DFT results

r²SCAN predicts that a Cr_Ni center in trigonal Ni2In3 in P-3m1 (sublattice concentration 1/12) has a lattice constant a of 4.403 Å, a lattice constant c of 5.335 Å, an average nearest-neighbor distance at the 11-coordinate dopant site of 2.809 Å and a lattice volume change on a per-atom basis of 1.795 %.

r²SCAN predicts that a V_Sb⁰ center in a sheet of TiSbSe4 (supercell size: 36 atoms, reference: pure elements) has a formation energy E_f of 1.83 eV.

HSEsol gives the (11-20) face of rhombohedral La2PAs in R-3m (film thickness 8.5 Å) (remark: doubtful: this k-mesh is coarse for a metal) an IP of 3.75 eV.

optPBE-vdW predicts that a (11-20) film of NiSnBi (about 8 Å thick (on the ordered crystal's own axes), with In for the outermost Sn) has an average DOS within approximately ±0.2 eV of the Fermi level of 0.686 states/eV per atom.